DFT results

Task: estimate the DD-PBE0 on HSE06 geometries result for an O–O defect pair (O_i–O_i) in alpha-quartz SiO2 [No. 154] (charge 0, spin 1, about C1 symmetry, nucleus: O with 2 Si at 1.61 to 1.62 Å, 2.41 Å from the atom with the most spin).
Answer: ¹⁷O hyperfine coupling (A_xx + A_yy + A_zz)/3 -2.92 MHz, anisotropic part b of the ¹⁷O hyperfine interaction (A∥ = a_iso + 2b) -1.13 MHz, ¹⁷O C_Q -6.13 MHz and site spin magnetisation (Voronoi-cell integration) 0.010 electrons

Task: estimate the hybrid DFT (HSE06) result for Zn on Ga's site next to interstitial H in InGaZnO4 [P2/m] (Ga and Zn ordered in rows, charge +1, spin 1/2, about C1 symmetry, nucleus: O with 1 Ga at 1.94 Å and 2 Zn at 2.05 to 2.06 Å, with the most spin).
Answer: ¹⁷O hyperfine coupling (A_xx + A_yy + A_zz)/3 -51.8 MHz, anisotropic part b of the ¹⁷O hyperfine interaction (A∥ = a_iso + 2b) -114 MHz, ¹⁷O C_Q -11.4 MHz, η_Q 0.26, site spin magnetisation (Voronoi-cell integration) 0.742 electrons and N_s↑ − N_s↓ in the atom's PAW sphere 0.012 electrons

Task: estimate the r2SCAN on HSE06 geometries result for a P dopant on a Hf site in monoclinic HfO2 [No. 14] (charge 0, spin 1/2, about C1 symmetry, nucleus: O with 3 Hf at 2.06 to 2.16 Å, 2.76 Å from the atom with the most spin) (remark: this charge is never the stable one; in a test radical the isotropic part was over 25% off the all-electron value).
Answer: ¹⁷O hyperfine coupling (A_xx + A_yy + A_zz)/3 -16.5 MHz and anisotropic part b of the ¹⁷O hyperfine interaction (A∥ = a_iso + 2b) -4.24 MHz

Task: estimate the r2SCAN on HSE06 geometries result for an Al–vacancy defect pair (Al_Hf–Vac_O) in HfZrO4 [No. 7] (polar orthorhombic phase, Hf and Zr in alternate (001) planes, charge +2, spin 1/2, on the O site with 2 Hf and 2 Zr at a mean 2.19 Å, about C1 symmetry, nucleus: O with 1 Al at 1.94 Å, 1 Zr at 2.36 Å and 1 Hf at 2.50 Å, with the most spin) (remark: in a test radical the isotropic part was over 25% off the all-electron value).
Answer: ¹⁷O hyperfine coupling (A_xx + A_yy + A_zz)/3 -87.5 MHz and anisotropic part b of the ¹⁷O hyperfine interaction (A∥ = a_iso + 2b) -107 MHz

Q: What does r2SCAN on HSE06 geometries give for interstitial N in beta-Ga2O3 (charge +1, spin 1, about Cs symmetry, nucleus: O with 3 Ga at 1.84 to 1.94 Å, 3.4 Å from the atom with the most spin, mean of 2 alike) (remark: in a test radical the isotropic part was over 25% off the all-electron value)?
A: The ¹⁷O hyperfine coupling (A_xx + A_yy + A_zz)/3 is -4.87 MHz and the anisotropic part b of the ¹⁷O hyperfine interaction (A∥ = a_iso + 2b) is -1.74 MHz.

Task: estimate the PBEsol on HSE06 geometries result for a vacancy of Ge next to a vacancy of O in rutile GeO2 [P42/mnm] (charge -1, spin 1/2, about Cs symmetry, nucleus: O with 3 Ge at 1.87 to 1.92 Å, 2.65 Å from the atom with the most spin, mean of 2 alike).
Answer: ¹⁷O hyperfine coupling (A_xx + A_yy + A_zz)/3 -0.53 MHz, anisotropic part b of the ¹⁷O hyperfine interaction (A∥ = a_iso + 2b) -5.11 MHz, ¹⁷O C_Q 7.07 MHz and site spin magnetisation (Voronoi-cell integration) 0.029 electrons

Q: What does hybrid DFT (HSE06) give for interstitial N in wurtzite ZnO [P63mc] (charge +2, spin 1/2, about Cs symmetry, nucleus: O with 4 Zn at 1.93 to 1.97 Å, 2.71 Å from the atom with the most spin, mean of 2 alike) (remark: this charge is never the stable one)?
A: The ¹⁷O hyperfine coupling (A_xx + A_yy + A_zz)/3 is -2.36 MHz, the anisotropic part b of the ¹⁷O hyperfine interaction (A∥ = a_iso + 2b) is -1.44 MHz, the site spin magnetisation (Voronoi-cell integration) is 0.007 electrons and the p-projected spin magnetization within the atom's PAW sphere is 0.005 electrons.

Q: What does DD-PBE0 on HSE06 geometries give for N on O's site next to a vacancy of Mg in MgO [Fm-3m] (charge -2, spin 1/2, about C4v symmetry, nucleus: O with 6 Mg at 2.09 to 2.18 Å, 2.96 Å from the atom with the most spin, mean of 4 alike)?
A: The ¹⁷O hyperfine coupling (A_xx + A_yy + A_zz)/3 is -5.33 MHz, the anisotropic part b of the ¹⁷O hyperfine interaction (A∥ = a_iso + 2b) is -2.52 MHz, the ¹⁷O C_Q is -0.12 MHz and the site spin magnetisation (Voronoi-cell integration) is 0.013 electrons.

Task: estimate the r2SCAN on HSE06 geometries result for an O–H defect pair (O_N–H_i) in sinoite (Si2N2O) (charge -1, spin 1/2, about C1 symmetry, nucleus: O with 2 Si at 1.63 Å, part of the defect, 3.88 Å from the atom with the most spin) (remark: this charge is never the stable one; in a test radical the isotropic part was over 25% off the all-electron value).
Answer: ¹⁷O hyperfine coupling (A_xx + A_yy + A_zz)/3 -2.56 MHz and anisotropic part b of the ¹⁷O hyperfine interaction (A∥ = a_iso + 2b) -0.34 MHz

Q: What does r2SCAN on HSE06 geometries give for a La vacancy defect in hexagonal La2O3 [No. 164] (charge 0, spin 1/2, about C1 symmetry, nucleus: O with 4 La at 2.37 to 2.49 Å, 3.76 Å from the atom with the most spin) (remark: a lower, rearranged state exists; the state is in doubt; in a test radical the isotropic part was over 25% off the all-electron value)?
A: The ¹⁷O hyperfine coupling (A_xx + A_yy + A_zz)/3 is -3.82 MHz and the anisotropic part b of the ¹⁷O hyperfine interaction (A∥ = a_iso + 2b) is -3.46 MHz.

Task: estimate the PBEsol on HSE06 geometries result for a C dopant on an O site in monoclinic ZrO2 [No. 14] (charge +1, spin 1/2, on the O site with 3 Zr at a mean 2.09 Å, about C1 symmetry, nucleus: O with 4 Zr at 2.12 to 2.30 Å, 2.6 Å from the atom with the most spin) (remark: this charge is never the stable one).
Answer: ¹⁷O hyperfine coupling (A_xx + A_yy + A_zz)/3 -6.83 MHz, anisotropic part b of the ¹⁷O hyperfine interaction (A∥ = a_iso + 2b) -3.21 MHz and site spin magnetisation (Voronoi-cell integration) 0.025 electrons

Q: What does PBEsol on HSE06 geometries give for As on Al's site in alpha-Al2O3 [R-3c] (charge +1, spin 1/2, about C3 symmetry, nucleus: O with 3 Al at 1.89 to 2.02 Å and 1 As at 2.00 Å, 2.0 Å from the atom with the most spin, mean of 3 alike) (remark: this charge is never the stable one)?
A: The ¹⁷O hyperfine coupling (A_xx + A_yy + A_zz)/3 is -39.3 MHz, the anisotropic part b of the ¹⁷O hyperfine interaction (A∥ = a_iso + 2b) is -13.6 MHz and the site spin magnetisation (Voronoi-cell integration) is 0.082 electrons.

Task: estimate the hybrid DFT (HSE06) result for Ga on In's site next to a vacancy of In in bixbyite In2O3 [Ia-3] (charge 0, spin 1/2, on the In site with 6 O at a mean 2.19 Å and the In site with 6 O at a mean 2.19 Å, about C1 symmetry, nucleus: O with 1 O at 1.31 Å and 2 In at 2.45 to 2.49 Å, with the most spin).
Answer: ¹⁷O hyperfine coupling (A_xx + A_yy + A_zz)/3 -51.8 MHz, anisotropic part b of the ¹⁷O hyperfine interaction (A∥ = a_iso + 2b) -86.9 MHz, site spin magnetisation (Voronoi-cell integration) 0.497 electrons, N_s↑ − N_s↓ in the atom's PAW sphere 0.009 electrons and p-projected spin magnetization within the atom's PAW sphere 0.414 electrons